HISS gives O vacancy in amorphous In–Ga–O with a cation ratio In:Ga of 1:2 (180-atom sample no. 1) (remark: a learned potential made the glass; not checked against measurements; corrected for the glass's own relaxation) an energy separation EC − ET for the +2/0 transition between the lowest-energy sites of the two charge states of 0.00 eV. HISS predicts that O interstitial in amorphous In-Ga-Zn-O (In:Ga:Zn = 1:2:1) (at a site where it rests at charge 0 as a peroxide ion, with O bonded to Ga at 1.87 Å, Zn at 2.22 Å, and O bonded to Zn at 1.96 Å, In at 2.15 Å) (remark: a learned potential made the glass; not checked against measurements, and a related check on crystals missed; a single hole may be bound too weakly; one site in one model) has an E_CBM - E(0/-1) of 0.54 eV, an E_CBM - E(-1/-2) of 2.30 eV, an E(0/-1) - E_VBM of 3.23 eV and an E(-1/-2) - E_VBM of 1.47 eV. r²SCAN gives self-trapped holes (a peroxide at charge +2) in amorphous In-Ga oxide (In:Ga = 3:1) (on atoms within a few Å of an O site at the top of the valence band, originally bonded to In at 2.05 Å, In at 2.14 Å, In at 2.19 Å) (remark: a learned potential made the glass; not checked against measurements, and a related check on crystals missed; one site in one model) an E_CBM - E(+2/0) of 0.93 eV and an E(+2/0) - E_VBM of 0.28 eV. HISS predicts that O-vacancy defect in a-In-Ga-Zn-O of metal composition In:Ga:Zn = 1:1:2 (atomic) (162-atom sample no. 4) (remark: a learned potential made the glass; not checked against measurements) has an energy separation EC − ET for the +2/0 transition between the lowest-energy sites of the two charge states of 0.40 eV.